Computed values

formula & case & method & remark & result \\
\hline
elementary step C$_6$H$_6$* + O* → cyclo-CCHCHCHCHCH* + OH* over Ir(100) & - & harmonic transition-state theory on r2SCAN+rVV10//rev-vdW-DF2 & the same calculation in rev-vdW-DF2 missed its lab check on barriers & common logarithm of the rate constant of the forward reaction in s⁻¹ per site, at 200 °C and unit coverages 1.4; common logarithm of the rate constant of the forward reaction in s⁻¹ per site, at 300 °C and unit coverages 3.3; common logarithm of the rate constant of the forward reaction in s⁻¹ per site, at 400 °C and unit coverages 4.6; log10 of the reverse rate constant in s⁻¹ at 300 °C, per site at unit coverages 8.5 \\
H/InN(0001) & reaction Al(CH3)3(g) + H* → Al(CH3)2* + CH4(g) (exchange with a surface group; the molecule's C atom bonds to the surface group's H atom, and the rest of the molecule stays on the surface) at a surface In atom, θ_H = 0.75 ML, cell area 1.30 nm² & r2SCAN+rVV10 & a carrier lies partly on the slab's underside & d(C–H) at the TS (bond formed) 1.46 angstrom; d(Al–C) at the TS (bond cleaved) 2.12 angstrom; d(In–H) at the TS (bond cleaved) 2.06 angstrom; lower bound on the imaginary vibrational wavenumber of the transition state 1105 cm-1 \\
α-quartz SiO$_2$ & $\mathrm{As_{Si}}$–$\mathrm{Ga_{Si}}$ center, charge -1, spin 1/2, about C1 symmetry, nucleus: Si with 4 O at 1.60 to 1.63 Å, 2.96 Å from the atom with the most spin & r2SCAN on HSE06 geometries & this charge is never the stable one; the isotropic part lacks core polarization & ²⁹Si isotropic hyperfine coupling constant 12.9 MHz; anisotropic ²⁹Si hyperfine constant b (A∥ = a + 2b) -0.56 MHz \\
inward diffusion of B at the Si/Ti-terminated Ti5Si3(0001) surface & 2.1 B atoms/nm², from its most stable site up to 2.15 Å deep to that 2.15 to 4.3 Å deep & r2SCAN+rVV10 + harmonic transition-state theory on rescaled rev-vdW-DF2 geometries and vibrations & not checked against measurements; the slab may have a lower magnetic state & lg(k/s⁻¹) at 200 °C -25.6; lg(k/s⁻¹) at 300 °C -18.8; lg(k/s⁻¹) at 400 °C -14.1 \\
indium zinc oxide (amorphous, 1 In per 1 Zn) & O atom (of a hydroxyl; neighbours In at 2.19 Å (which has 6 O), In at 2.22 Å (6 O); H at 0.974 Å; 0.97 Å from the defect) at interstitial H (charge -1; as a hydroxyl; nearest metals Zn at 2.6 Å, Zn at 2.6 Å, In at 2.7 Å, In at 2.7 Å and Zn at 3.0 Å) & DFT-r2SCAN & such values missed their lab check; a learned potential made the glass; it may ionize in a larger cell; metals trap two of the electrons, and in HSE06 such forms are almost never as stable as charge +1; includes a lasting rearrangement of the glass & C_Q(¹⁷O) 6.79 MHz; asymmetry η$_Q$ of the quadrupole coupling tensor 0.64 \\
HfO$_2$/Si(001) interface & Si atom (bonded to 1 F at 1.61 Å and 3 Si at 2.34 to 2.40 Å; bonded to the added F; 0.7 Å into the Si from the interface) at a Si dangling bond (backed by three Si) with added F (charge 0; 0.1 Å into the amorphous HfO2 from the interface) in a stack & HSE06 ΔSCF & atoms' shifts narrowly missed their lab check; one small model of the interface; the frozen core made Si's shifts 12% too large in test molecules & change in the same atom's Si 2p binding energy on introducing the defect 1.10 eV \\
solid Fe(C5F5)(C5H5) (C5F5 has SMILES Fc1c(F)c(F)[c-](F)c1F) & molecular crystal, space group P21/m, 2 formula units per primitive cell & r2SCAN+rVV10//rev-vdW-DF2 & the same calculation in rev-vdW-DF2 missed its lab check on differences between like compounds; melting and decomposition are ignored & log10(p$_{vap}$/Pa) at 0 °C -1.9; log10(p$_{vap}$/Pa) at 25 °C -0.6; log10(p$_{vap}$/Pa) at 50 °C 0.6; log10(p$_{vap}$/Pa) at 100 °C 2.4; temperature at which the vapour pressure of the solid reaches 1 Torr 364 K \\
hydroxylated monoclinic HfO2(001), with 7.6 bridging OH per nm², then modified (OH replaced by Br: 3.8 per nm²) & recoil ejection of Br from the surface, Br knocked outward at 0° to the surface normal, starting 0.87 Å below the highest atom, 2 Br-Hf bonds to the substrate, 1.06 nm² supercell at 0 K & DFT-r2SCAN & - & mean Br-Hf bond length between it and the substrate before the kick 2.73 angstrom; QTAIM charge of the kicked Br atom prior to the kick -0.65 e; average Bader charge on the bonded Hf neighbours prior to recoil 2.54 e \\
4H-SiC & $\mathrm{B_{C}}$–$\mathrm{Ge_{Si}}$ center, 4H polytype, charge 0, spin 1/2, on the hexagonal site of Si and the quasi-cubic site of C, about C1 symmetry, nucleus: C with 3 Si at 1.88 to 1.89 Å and 1 Ge at 1.99 Å, 3.16 Å from the atom with the most spin & PBEsol on HSE06 geometries & - & carbon-13 contact hyperfine coupling 8.70 MHz; anisotropic ¹³C HFC A$_{aniso}$ (A∥ = A$_{iso}$ + 2A_aniso) 10.1 MHz; Voronoi spin population of the atom 0.096 electrons \\
bixbyite La$_2$O$_3$ & $\mathrm{N_{i}}$ & DFT-r2SCAN & the spin is unsure; a lower state may be missing & no. of unpaired e⁻ (charge +3) 0.0; no. of unpaired e⁻ (charge +2) 1; no. of unpaired e⁻ (charge 0) 1; no. of unpaired e⁻ (charge -1) 0.0; no. of unpaired e⁻ (charge -3) 0.0; m$_{loc}$(N), q = +2, PAW-sphere projection 0.43 μ_B \\
In$_{0.5}$Ga$_{0.5}$As(110) (clean surface) & surface As atom (bonded to Ga and 2 In, and to Si of the adsorbate; 0.4 Å below the adsorbate-free surface's top heavy atom) beside reacted SiH2I2 (split into H2ISi (on As) and I (on In)), coverage 0.69 × 10¹⁴ cm⁻² & r2SCAN ΔSCF on r2SCAN+rVV10 geometries & its lab check passed, but had no case like this; the alloy is an ordered stand-in; its calibration, in a metal, may not carry over; other products may be lower & As 3d5/2 binding energy (referenced to the vacuum level of the adsorbate-free surface, calibrated to one measured line) 46.00 eV \\
aqueous conversion of [Cu(H2P2O7)(H2O)2]⁻ (distorted T-shaped, singlet, ligand bound by 1 phosphoryl O, protonated at phosphoryl O ×2) to [Cu(H2P2O7)(H2O)3]⁻ (tetrahedral, singlet, ligand bound by 1 phosphoryl O, protonated at phosphoryl O ×2) & balanced by liquid water; ligand, in any protonation state: pyrophosphate & ωB97M-V/SMD//B3LYP-D4 with no outer waters & not checked against measurements & standard Gibbs energy change (ΔG°, 25 °C) 9.8 kJ mol⁻¹ \\